Computed values

DFT (LDA) run on Ga2B2AsPSb2 (space group C2, monoclinic) finished: E_mix (ref. GaBPSb and GaBAsSb, both I212121) = -3.371 meV atom⁻¹